formula & case & theory & remark & segregation energy from the same sort of site in bulk CoSi2 (negative if bound) (most stable site) [eV] \\
\hline
Cl substituting for Co at the Σ5 (310)[001] symmetric tilt grain boundary in fluorite CoSi2 & 1.12 solute atoms per nm² & RPBE & not checked against measurements; a lower structure may exist & -0.58 \\